Calculated properties

PET-MAD-S 1.6+D3(BJ) (machine-learned potential) run on CaBi2O6 (space group P-31m), -1% isotropic strain within the (10-10) plane finished: volume = 14.4 Å³ per atom